First-principles data

Compound  Case  Functional  Remark  Maximum total EI cross section [Å²]
gaseous GaH(NH3)  name: amminehydridogallium  binary-encounter-Bethe (BEB) theory on G0W0 levels//ωB97X-D3(BJ)  this method missed its lab check  8.01